Within r2SCAN+D4, trigonal PtTe$_2$ in P$\bar{3}$m1 is found to have a rigidity modulus of 33 GPa and an elastic modulus (E) of 83 GPa. Within r2SCAN+rVV10, cubic NiBi$_2$ in Fm$\bar{3}$m is found to have a rigidity modulus of 19 GPa and an elastic modulus (E) of 52 GPa.